Computed values

With DFT-PBEsol, we obtain for GaInPAs (Pm) a shear modulus (Hill average) of 36.17 GPa, a Young's modulus (Hill average) of 92.15 GPa, an energy of mixing from In2PAs and Ga2PAs in the Pmn21 structure of 14.24 meV/atom, a Poisson's ratio (Hill average) of 0.274, a Vickers hardness (empirical estimate) of 5.462 GPa and a longitudinal speed of sound in a polycrystal of 4.797 km/s.
With DFT-PBEsol, we obtain for WHf (Pm-3m) a formation energy of 0.20 eV per atom.